First-principles data

formula & space group & case & theory & result \\
\hline
Y3Co3In & Cmcm & Cd substituting for In, 1 in 6 & r2SCAN meta-GGA & DOS near E$_F$ (about ±0.4 eV) 0.841 states/eV per atom; spin polarization near the Fermi level -26.57 %; net spin magnetization integrated over the cell 12.86 μ_B; highest spin moment of any atom 1.312 μ_B \\
Sc2GaAl2N5 & R3m & - & HSEsol & calculated largest energy gap near the Fermi level 2.156 eV; calculated electronic gap between occupied and empty levels 2.156 eV \\
rhombohedral Y$_8$C$_3$N & R$\bar{3}$m & - & SCAN+rVV10 & DOS near E$_F$ (about ±0.4 eV) 0.685 states/eV per atom \\
cubic MoMnAs(110) & F$\bar{4}$3m & 7.9 Å film & PET-OMat-S (machine-learned potential) & γ$_{surf}$ 1.82 J m⁻² \\
tetragonal MoCo$_2$Ni & I$\bar{4}$m2 & - & PET-OMat-S (machine-learned potential) & c$_{44}$ 145.9 GPa; polycrystalline Poisson's ratio ν (Hill average) 0.291; longitudinal sound speed in the polycrystalline material 6.087 km s⁻¹; transverse acoustic velocity v$_T$ in polycrystalline form 3.304 km s⁻¹; elastic-constant Debye temperature T$_D$ 483.8 K \\
tetragonal V$_2$Ir$_3$Zn & P4/mmm & neutral vanadium vacancy defect, 24-atom cell, from the pure elements & r2SCAN meta-GGA & E$_f$ 2.43 eV \\
tetragonal TiCu$_3$Zn$_4$ & P4/mmm & - & r2SCAN meta-GGA & unit cell dimension a 3.932 Å; unit-cell edge length c 6.840 Å \\
InAl8 & I4/mmm & (100) surface, 8.8 Å film & DFT (PBEsol) & DOS near E$_F$ (about ±0.2 eV) 0.400 states/eV per atom \\